First-principles data

| Formula | Space group | Theory | Remark | ω_max(Γ) [cm^-1] |
|---|---|---|---|---|
| HfZrSnO6 | I4mm | MACE-MPA-0 (machine-learned potential) | without LO-TO splitting | 681 |
| wolframite-type GaTaO4 | P2/c | PET-OMAD-S (machine-learned potential) | without LO-TO splitting | 813 |
| Ni9AlSn2 | P4/mmm | MACE-MPA-0 (machine-learned potential) | without LO-TO splitting | 294 |
| CsErCdSe3 | Cmcm | PET-OMat-S (machine-learned potential) | without LO-TO splitting | 202 |
| K2SiBr6 | I4/m | DFT (PBEsol) | without LO-TO splitting | 346 |
| CdHg2S2Se | R3m | PET-OMAD-S (machine-learned potential) | without LO-TO splitting | 279 |
| Au7In2Ga2 | C2/m | PET-OMAD-S (machine-learned potential) | without LO-TO splitting | 190 |
| Sr2RhZnN | P4/mmm | DFT (PBEsol) | without LO-TO splitting | 758 |
| K2NaUBr6 | Fm-3m | DFT (PBEsol) | without LO-TO splitting | 190 |
| LaZnSb | P6_3/mmc | PET-MAD-S 1.6 (machine-learned potential) | doubtful: it relaxed to a cell whose proportions differ from the given one's by over 8%; without LO-TO splitting | 162 |
| Ag3Mn3VS8 | R-3m | DFT (PBEsol) | without LO-TO splitting | 315 |
| K2Au2TiTe4 | C222 | PET-MAD-S 1.6 (machine-learned potential) | without LO-TO splitting | 281 |
| Pt7Li3 | C2/m | PET-OMat-S (machine-learned potential) | without LO-TO splitting | 396 |
| ordered Mg0.5Zn0.5Se0.5Te0.5 | R3m | DFT (r2SCAN) | without LO-TO splitting | 308 |
| NaHgPbSb | F-43m | DFT (PBEsol) | without LO-TO splitting | 135 |
| Cs2NaVI6 | P-3m1 | MACE-MPA-0 (machine-learned potential) | without LO-TO splitting | 186 |